Calculated properties

We ran r²SCAN with half a core hole on an O atom (neighbours Ga at 1.92 Å (which has 4 O), Zn at 1.97 Å (4 O), Zn at 1.99 Å (4 O), Zn at 2.05 Å (4 O); 2.48 Å from the defect) at an O vacancy (charge +2; the missing O was bonded to 1 In and 3 Zn; nearest metals Zn at 2.0 Å, Zn at 2.0 Å, Zn at 2.3 Å, In at 2.4 Å and In at 3.3 Å) in amorphous 1:1:2 indium-gallium-zinc oxide (remark: such values missed their lab check; a learned potential made the glass; includes a lasting rearrangement of the glass) and found that its E_onset(with defect) − E_onset(without defect) for the same atom's O K-edge absorption is -0.09 eV and its O K-edge XAS centroid shift vs. the same atom in the defect-free structure is -0.25 eV.

We ran HSE06 on r²SCAN geometries on Co diffusion by exchange with a vacancy in ZrC (zirconium carbide) (Fm-3m) (substituting for Zr, as a complex with a vacant Zr site) (remark: not checked against measurements; a lower path may be missing; a hybrid on so coarse a k-mesh is unreliable in a metal; activation energies built on it missed their lab check) and found that its barrier to long-range 3D migration is 4.90 eV and its peak energy of the highest impurity–vacancy exchange step, measured from the most strongly bound impurity–vacancy pair is 4.90 eV.

We ran RPBE//rev-vdW-DF2 on the reaction ZrCpCl3(g) + 7 Al(C2H5)3(g) → ZrAl3(s) + Al(C2H5)2Cp(g) + 3 AlCl(g) + 19 C2H4(g) + 19/2 H2(g) (remark: this method missed its lab check, putting depositions too far uphill) and found that its ΔE_rxn (electronic) is 18.98 eV, its Gibbs free energy of reaction at 200 °C and 1 bar partial pressure of each gas is 1.07 eV, its Gibbs free energy of reaction at 300 °C and 1 bar partial pressure of each gas is -2.09 eV and its Gibbs free energy of reaction at 400 °C and 1 bar partial pressure of each gas is -5.21 eV.

When the reactant complex of the gas-phase protolysis Mo(OH)3F3 + H2O → Mo(OH)4F2 + HF (singlet) is calculated with r²SCAN-D4//ωB97X-D3(BJ) (remark: not checked against measurements), the ΔH(298 K) relative to separated reactants is -49.0 kJ/mol.

We ran HSE06 on Si on C's site near the interface of nitrided SiO2 on 4H-SiC(11-20) (3.8 Å into the 4H-SiC from interface 2, at a site bonded to 4 Si) (remark: one site in one model; this method missed its lab check) and found that its ε_vert(+1 → 0) − E_VBM of 4H-SiC is 0.96 eV, its lattice relaxation energy following the vertical +1 → 0 transition is 0.51 eV, its ε_vert(0 → +1) − E_VBM of 4H-SiC is 0.01 eV, its lattice relaxation energy following the vertical 0 → +1 transition is 0.44 eV and its total mass-weighted displacement, +1/0 is 1.1 amu^½ Å.

We ran RPBE ΔSCF on r²SCAN+rVV10 geometries on a Co atom (in C11H10Co2O5; bonded to 5 C, and to 2 Co of the surface) of the adsorbed product of the step CCTBA → CO* + C11H10Co2O5* (CCTBA dissociates at its Co-C bond) on clean Co(0001) (adsorption density 1.19 nm⁻²) (remark: its lab check passed, but had no case like this; the product may have lower forms; less sure for a transition metal in a compound) and found that its ΔEB(Co 2p3/2) relative to the substrate line is 0.82 eV.

When the F-for-O substitution in amorphous Ga-Zn oxide with 5 Ga to every 1 Zn (O site, originally CN = 3 with r(O–Ga) = 1.81, 1.92 Å and r(O–Zn) = 2.02 Å) is calculated with HISS (remark: a learned potential made the glass; not checked against measurements; one site in one model), the energy of reaction of ½F2 with the oxygen vacancy of charge 0 to give a filled site of charge +1 (Fermi level at the bottom of the conduction band, negative if energetically favourable) is -3.59 eV and the energy of reaction of ½F2 with the oxygen vacancy of charge +2 to give a filled site of charge +1 (Fermi level at the bottom of the conduction band, negative if energetically favourable) is -5.81 eV.

When a 5-atom magnesium cluster supported on monolayer PtSe2 in the 1T phase (lowest-energy flat-lying configuration) is calculated with r²SCAN+rVV10 (remark: the flat form isn't level), the shortest intracluster Mg–Mg distance is 2.88 angstrom, the d_min to surface Se is 2.53 angstrom, the overall charge state of the cluster from Bader charge analysis is 4.46 e, the Hirshfeld net spin population N↑ − N↓ of the cluster is 0.0 μ_B and the E_adh (vs. isolated cluster at its as-adsorbed geometry, positive if bound) is 4.79 eV.

When Re diffusion along the Σ11 (113)[1-10] symmetric tilt grain boundary in fcc Ir is calculated with PBEsol (remark: the same calculation in r2SCAN missed its lab check), the diffusion barrier of the Re_IrV_Ir pair along [1-10] is 1.63 eV and the diffusion barrier of the Re_IrV_Ir pair along [33-2] is 3.22 eV.

We ran r²SCAN on an isolated [110] nanowire with a diameter of 0.45 nm, made of ScAl (Pm-3m) (4 atoms/cell, cell formula Al2Sc2) (remark: magnetic here, unlike the bulk, perhaps spuriously; functionals differ widely on its moments) and found that its calculated band gap is 0.53 eV.

When a surface O atom (bonded to 3 Al, and to Ti of the adsorbate; 0.1 Å below the adsorbate-free surface's top heavy atom; one of 3 alike) beside intact adsorbed Ti(OMe)4 on clean α-Al2O3(0001) surface (adsorption density 0.73 nm⁻²) is calculated with r²SCAN on r²SCAN+rVV10 geometries, the O Bader charge (ground state) is -1.58 e, the final-state partial charge on O from Bader analysis, including the charge of the core hole is -0.93 e and the max–min spread in initial-state O 1s chemical shifts among like atoms is 0.22 eV.

When an O atom (bonded to 1 In and 2 Ga; 1.63 Å from the defect) at interstitial H (charge -1; as a hydroxyl; nearest metals Ga at 2.3 Å, Ga at 2.6 Å, In at 2.6 Å, Ga at 2.6 Å and In at 2.7 Å) in non-crystalline In-Ga oxide of metal composition In:Ga = 1:1 is calculated with r²SCAN (remark: such values missed their lab check; a learned potential made the glass; metals trap two of the electrons, and in HSE06 such forms are almost never as stable as charge +1; includes a lasting rearrangement of the glass), the electric quadrupole coupling constant C_Q of the O-17 nucleus is 3.08 MHz and the EFG asymmetry parameter η is 0.65.

When a Cd substitutional on Sn (Cd_Sn) in rutile tin dioxide (P4_2/mnm) (charge -1, spin 1/2, about C2h symmetry, nucleus: Sn with 6 O at 2.04 to 2.07 Å, 2.04 Å from the atom with the most spin, mean of 2 alike) is calculated with r²SCAN on HSE06 geometries (remark: the isotropic part lacks core polarization), the ¹¹⁹Sn isotropic hyperfine parameter is 131 MHz and the anisotropic ¹¹⁹Sn hyperfine coupling constant b (A∥ = a + 2b) is -2.05 MHz.

We ran rev-vdW-DF2 on the band of the Ge-O stretch of O bonded to Ge and Hf (mixed with the Hf-O stretch of O bonded to Ge and Hf; the lower in wavenumber of 2 such; one mode per cell) at the reacting site after the step O-H* + Hf(NMe2)4 → O-Hf(NMe2)3* + HNMe2 on Ge(100)-(2×1) with 0.5 ML OH and 0.5 ML H (one of each on every dimer, OH all on one side of the row) (slab model with a cell area of 1.3 nm²) (remark: not checked against measurements; the product may have lower forms) and found that its out-of-plane IR intensity per cell is 9.0 km/mol.

We ran PBEsol on the band of the symmetric Si-C stretch of CH3 bonded to Si (mixed with the symmetric Si-O stretch of O bonded to two Si; one mode per cell) at the reacting site before the step O-SiMe3* + AlCl3 → O-AlCl2* + SiMe3Cl (earlier: SiMe3(NMe2) binds at O-H and loses NMe2 as HNMe2) on hydroxylated α-cristobalite SiO2(101) (single silanols, 4.9 OH/nm²) (slab model with a cell area of 1.6 nm²) (remark: not checked against measurements; less sure, as it couples to atoms that were held) and found that its out-of-plane IR intensity per cell is 5.2 km/mol.

When tetragonal (P42/nmc) Hf0.5Zr0.5O2 with Ba on 6.25% of the cation sites and compensating vacancies on 3.12% of the O sites (clamped to the polar phase's (001) plane at 0% biaxial strain, in its own lowest orientation, one quasi-random Hf15Zr15Ba2O62 cell) is calculated with r²SCAN+rVV10 (remark: not checked against measurements; the tetragonal cell is distorted, and is tetragonal only on average), the tr(ε∞)/3 is 4.82.